Calculated properties

| Crystal | Case | Functional | Remark | Result |
|---|---|---|---|---|
| alpha-cristobalite SiO$_{2}$ (101) surface carrying 4.9 × 10¹⁴ single silanols/cm² | band of the O-H stretch of OH bonded to Si (one mode per cell) at the reacting site after the step O-SiMe3* + BCl3 → O-BCl2* + SiMe3Cl (earlier: SiMe3(NMe2) binds at O-H and loses NMe2 as HNMe2), 1.6 nm² supercell | r2SCAN+rVV10 | not checked against measurements; the product may have lower forms | out-of-plane IR intensity per cell 9.0 km/mol |
| fluorinated monoclinic HfO2(-111), with 18.3 F per nm² | surface Hf atom (bonded to 3 O, 4 F and H; 2.2 Å below the adsorbate-free surface's top heavy atom) beside intact adsorbed SiHMe3, coverage 0.76 per nm² | r2SCAN ΔSCF on r2SCAN+rVV10 geometries | its lab check passed, but had no case like this; the surface is metastable, as it has a lower form; its calibration, in a metal, may not carry over; a bond of the surface opens; less sure for a transition metal in a compound | Hf 4f7/2 BE (vs. E$_{vac}$ of the adsorbate-free surface, one-point calibration to experiment) 24.63 eV |